Calculated properties

NH3-assisted hydrolysis of the Si–Si bond in the silicon cluster model Si(SiH3)2F-SiH3 in aqueous solution, associative attack at 1 molar etchant, with 3 more water molecules included explicitly; PBE0-D3(BJ)/SMD//B3LYP-D4 (remark: this method missed its lab check; the change with temperature is unreliable); log10 of the Eyring rate per bond in s⁻¹ (80 °C, 1 mol/L of etchant) 4.1
breaking of the Si-O bond in Si(OH)F2-OH with H2F3⁻ as the aqueous etching species, associative attack at 1 molar etchant, with 3 more water molecules included explicitly; DLPNO-CCSD(T)/CBS//B3LYP-D4 plus ωB97M-V/SMD solvation (remark: this method missed its lab check; the change with temperature is unreliable); log10 of the Eyring rate per bond in s⁻¹ (80 °C, 1 mol/L of etchant) 6.2
H3PO4-facilitated splitting of the Si–N linkage of Si(NH2)3-NH2 (a molecular model of silicon nitride) by water in aqueous media, associative attack at 1 molar etchant, with 3 more water molecules included explicitly; r²SCAN-D4/SMD//B3LYP-D4 (remark: this method missed its lab check; the change with temperature is unreliable; ωB97M-V's Si-N barriers are far below those from measured etch rates); log10 of the Eyring rate per bond in s⁻¹ (80 °C, 1 mol/L of etchant) 8.0; log10 of the Eyring rate per bond in s⁻¹ (160 °C, 1 mol/L of etchant) 9.1
the aqueous oxidation of the Si-Si bond of SiH(SiH3)F-SiH3 (a cluster model of silicon) by H2O2 with F⁻, 3 further explicit waters, etchant at 1 mol/L, its parts already together, multistep oxidation; ωB97M-V/C-PCM//B3LYP-D4 (remark: this method missed its lab check; the change with temperature is unreliable); log10 of the Eyring rate per bond in s⁻¹ (80 °C, 1 mol/L of preassociated etchant) 5.0
the aqueous cleavage of the Zr-O bond of Zr(OH)3-OZr(OH)3 (a cluster model of ZrO2) by water, 4 further explicit waters, in pure water, hydrolysis; r²SCAN-D4/SMD//B3LYP-D4 (remark: this method missed its lab check; the change with temperature is unreliable; the metal has fewer neighbors than in many solids, so may react far more easily than its film; the metal may hold too few waters; ωB97M-V's barriers on metals are below measured ones; forms with a further bridge, which can be much lower, were left out); log10 of the Eyring rate per bond in s⁻¹ (80 °C, in pure water) 6.1; log10 of the Eyring rate per bond in s⁻¹ (160 °C, in pure water) 7.3
Ge-Se bond-breaking step in wet etching of GeSe (modeled by the GeH2(OH)-SeGeH3 cluster) by liquid water, model with 3 extra explicit waters, reacting directly in pure water without forming an adduct; ωB97M-V/C-PCM//B3LYP-D4 (remark: this method missed its lab check; the change with temperature is unreliable); log10 of the Eyring rate per bond in s⁻¹ (80 °C, in pure water) -0.4; log10 of the Eyring rate per bond in s⁻¹ (160 °C, in pure water) 0.4
attack of aqueous F⁻, accompanied by NH4⁺, on SiO2 (modeled by the Si(OSiH3)3-OH cluster) with rupture of the Si–O bond, 1 M pre-complexed etchant, +3 explicit H2O, associative route; LC-ωPBE-D3(BJ)/SMD//B3LYP-D4 (remark: this method missed its lab check; the change with temperature is unreliable); log10 of the Eyring rate per bond in s⁻¹ (80 °C, 1 mol/L of preassociated etchant) 1.3
breaking of the Si-H bond of SiF3-H by OH⁻ ions accompanied by N(CH3)4⁺ in aqueous solution, 1 M pre-complexed etchant, +3 explicit H2O, associative route; LC-ωPBE-D3(BJ)/SMD//B3LYP-D4 (remark: this method missed its lab check; the change with temperature is unreliable; another path, with a much lower barrier, may be taken instead); log10 of the Eyring rate per bond in s⁻¹ (80 °C, 1 mol/L of preassociated etchant) -2.1
silicon nitride wet-etch step in which aqueous H3O⁺ breaks the Si-N bond of the model cluster Si(NHSiH3)2F-NHSiH3 by acid hydrolysis, associative attack at 1 molar etchant, with 3 more water molecules included explicitly; ωB97M-V/C-PCM//B3LYP-D4 (remark: this method missed its lab check; ωB97M-V's Si-N barriers are far below those from measured etch rates); log10 of the Eyring rate per bond in s⁻¹ (25 °C, 1 mol/L of etchant) 5.1
Ge-O bond breaking by F⁻(aq) in GeO2 modeled as a Ge(OH)3-OGe(OH)3 cluster, associative attack at 1 molar etchant, with 6 more water molecules included explicitly; ωB97M-V/C-PCM//B3LYP-D4 (remark: this method missed its lab check; the change with temperature is unreliable); log10 of the Eyring rate per bond in s⁻¹ (80 °C, 1 mol/L of etchant) 4.6
Si–Si bond breaking by HF attack on SiF3-SiH(SiH3)2 in water (cluster model for Si), associative attack at 1 molar etchant, with 3 more water molecules included explicitly; PBE0-D3(BJ)/SMD//B3LYP-D4 (remark: this method missed its lab check; the change with temperature is unreliable; B3LYP-D4 and ωB97M-V disagree, so the saddle may be misplaced; a lower path may exist); log10 of the Eyring rate per bond in s⁻¹ (80 °C, 1 mol/L of etchant) -1.5
the aqueous cleavage of the Ga-N bond of Ga(OH)F(H2O)-NHGa(OH)2(H2O) (a cluster model of GaN) by water, 3 further explicit waters, in pure water, hydrolysis; LC-ωPBE-D3(BJ)/SMD//B3LYP-D4 (remark: this method missed its lab check; the change with temperature is unreliable; the metal has fewer neighbors than in many solids, so may react far more easily than its film; the metal may hold too few waters; ωB97M-V's barriers on metals are below measured ones; forms with a further bridge, which can be much lower, were left out); log10 of the Eyring rate per bond in s⁻¹ (80 °C, in pure water) 3.0; log10 of the Eyring rate per bond in s⁻¹ (160 °C, in pure water) 3.0